Formula  Space group  System  Theory  Remark  Result
CeFeSi  P4/nmm, #129  -  PBE  doubtful  mean density of states in a window of roughly ±0.2 eV centred on EF 1.419 states/eV per atom; spin polarization ratio near the Fermi energy 50.01 %
TiSi  P6_3/mmc, #194  (10-10) face, 11.8 Å film  WC  -  mean density of states in a window of roughly ±0.2 eV centred on EF 0.581 states/eV per atom
3R-TaS2  R3m  sheet, 2 layers  MS2  -  mean density of states in a window of roughly ±0.2 eV centred on EF 0.779 states/eV per atom
Ge5C3  Cm, #8  -  PBEsol  -  mean density of states in a window of roughly ±0.2 eV centred on EF 0.122 states/eV per atom
hexagonal close-packed Ni  -  (10-10) face, 4.2 Å film  PBEsol  -  mean density of states in a window of roughly ±0.2 eV centred on EF 2.032 states/eV per atom; spin polarization ratio near the Fermi energy -81.92 %; maximum local spin moment 0.698 μB
V4GaS8  F-43m  (001) surface, 9.7 Å film  r2SCAN  doubtful  mean density of states in a window of roughly ±0.2 eV centred on EF 0.247 states/eV per atom; spin polarization ratio near the Fermi energy -52.26 %
TaNb3N4  Imm2  (100) surface, 4.4 Å film  PBE  -  mean density of states in a window of roughly ±0.2 eV centred on EF 0.729 states/eV per atom
LaPtIn  P-62m  (10-10) surface, 13.2 Å film  r2SCAN  -  mean density of states in a window of roughly ±0.2 eV centred on EF 0.743 states/eV per atom
BiPd  P63/mmc  -  PBE  -  mean density of states in a window of roughly ±0.2 eV centred on EF 0.486 states/eV per atom; mean carrier speed at the Fermi energy 8.364 10⁵ m/s
RuCoNi  P3m1  -  r2SCAN  -  mean density of states in a window of roughly ±0.2 eV centred on EF 1.094 states/eV per atom; mean carrier speed at the Fermi energy 3.510 10⁵ m/s; spin polarization ratio near the Fermi energy -13.17 %; maximum local spin moment 1.903 μB
AgAl  R-3m, #166  (11-20) face, 8.9 Å film  optB88-vdW  -  mean density of states in a window of roughly ±0.2 eV centred on EF 0.409 states/eV per atom
HfTi3N2  Amm2, #38  (010) face, 7.0 Å film  PBE  -  mean density of states in a window of roughly ±0.2 eV centred on EF 0.839 states/eV per atom
AuZn  P6_3/mmc, #194  (10-10) face, 10.2 Å film  PBEsol  -  mean density of states in a window of roughly ±0.2 eV centred on EF 0.173 states/eV per atom
Cu  Fm-3m, #225  (110) face, 6.3 Å film  PBEsol  doubtful  mean density of states in a window of roughly ±0.2 eV centred on EF 0.354 states/eV per atom
SbAs  -  film, in (11-20) orientation,, about 10 Å thick, with Sn for the outermost Sb  LDA  doubtful  mean density of states in a window of roughly ±0.2 eV centred on EF 0.501 states/eV per atom
face-centered cubic Ag  -  -  LDA  doubtful  mean density of states in a window of roughly ±0.2 eV centred on EF 0.277 states/eV per atom
Mo  Im-3m  (110) surface, 17.6 Å film  PBE  -  mean density of states in a window of roughly ±0.2 eV centred on EF 0.754 states/eV per atom
Nb2WMo  Cmmm, #65  (010) face, 4.5 Å film  PBE  -  mean density of states in a window of roughly ±0.2 eV centred on EF 1.081 states/eV per atom
TaNb5N6  P-62m  (10-10) surface, 4.4 Å film  PBE  -  mean density of states in a window of roughly ±0.2 eV centred on EF 0.884 states/eV per atom
HfZrS2Te2  Pm, #6  2D sheet, 2 layers  LDA (VWN)  doubtful: the k-mesh, or the interpolation on it, may be too coarse  mean density of states in a window of roughly ±0.2 eV centred on EF 0.214 states/eV per atom
Pt2GeSi  Pmn2_1, #31  (100) face, 7.3 Å film  PBE  -  mean density of states in a window of roughly ±0.2 eV centred on EF 0.397 states/eV per atom
alpha-ZrSi  -  (010) face, 7.6 Å film  PBE  -  mean density of states in a window of roughly ±0.2 eV centred on EF 0.475 states/eV per atom
Au2InGa2  P63/mmc  (0001) surface, 19.7 Å film  PBE  doubtful  mean density of states in a window of roughly ±0.2 eV centred on EF 0.414 states/eV per atom
AuInSn2  -  film, in (110) orientation,, about 7 Å thick (on the ordered crystal's own axes)  LDA  doubtful  mean density of states in a window of roughly ±0.2 eV centred on EF 0.515 states/eV per atom